Q: What does HSE06 give for F on O's site next to P on Si's site in ZrSiO4 (I41/amd) (remark: shallow levels aren't counted)?
A: The highest thermodynamically stable charge state is 2 e.

Task: estimate the HSE06 result for the F-Nb pair (FO–NbZr) in monoclinic zirconium(IV) oxide (P21/c) (remark: shallow levels aren't counted).
Answer: highest thermodynamically stable charge state 2 e and lowest stable charge state 0 e

Task: estimate the HSE06 result for the Sn-Cu pair (Sn_Si–Cu_i) in diamond cubic elemental silicon (Fd-3m) (remark: shallow levels aren't counted).
Answer: highest thermodynamically stable charge state 1 e and lowest stable charge state 0 e

Task: estimate the HSE06 result for the F-vacancy pair (FO–VSi) in alpha-quartz silicon(IV) oxide (P3221) (remark: shallow levels aren't counted).
Answer: highest thermodynamically stable charge state 1 e

Q: What does HSE06 give for the Al-N pair (AlTi–NO) in anatase (titanium(IV) oxide) (remark: Al_Ti–N_O(+6) may not be converged; shallow levels aren't counted)?
A: The highest thermodynamically stable charge state is 6 e.

Q: What does HSE06 give for a vacancy of N next to interstitial H in h-BN (P63/mmc) (remark: shallow levels aren't counted)?
A: The highest thermodynamically stable charge state is 2 e and the lowest stable charge state is -1 e.

Q: What does HSE06 give for the B-B pair (BSi–BSi) in disilicon dinitride oxide (Cmc21) (remark: the host may rearrange around B_Si–B_Si(+1); shallow levels aren't counted)?
A: The highest thermodynamically stable charge state is 1 e.

Task: estimate the HSE06 result for Ge on Y's site next to Ge on Y's site in cubic Y2O3 (Ia-3) (remark: shallow levels aren't counted).
Answer: highest thermodynamically stable charge state 2 e

Task: estimate the HSE06 result for the Be-F pair (BeSi–FC) in 4H-carborundum (P63mc) (remark: shallow levels aren't counted).
Answer: highest thermodynamically stable charge state 1 e and lowest stable charge state -1 e

Q: What does HSE06 give for the Cd-Cd pair (CdGa–CdGa) in zinc blende gallium monophosphide (remark: shallow levels aren't counted)?
A: The highest thermodynamically stable charge state is -1 e and the lowest stable charge state is -2 e.

Task: estimate the HSE06 result for the Li-Si pair (LiGa–SiGa) in β-gallium sesquioxide (remark: shallow levels aren't counted).
Answer: highest thermodynamically stable charge state 1 e and lowest stable charge state -1 e

Task: estimate the HSE06 result for Ge at the Al position (GeAl) in wurtzite aluminium nitride (remark: shallow levels aren't counted).
Answer: highest thermodynamically stable charge state 1 e and lowest stable charge state -1 e